crystal	case	method	remark	mean Born effective charge of In along a [e]	mean Born effective charge of In along b [e]	mean Born effective charge of In along c [e]	mean Born effective charge of O along a [e]	mean Born effective charge of O along b [e]	mean Born effective charge of O along c [e]
rutile TiO₂ codoped with 2 In_Ti and 1 W_Ti per 8 f.u.	lowest arrangement found, stress-free, space group Imm2, the ideal rutile cell's axes a ≤ b	PBEsol on r2SCAN+rVV10 geometries	not checked against measurements	4.03	4.03	4.03	-2.61	-2.61	-2.98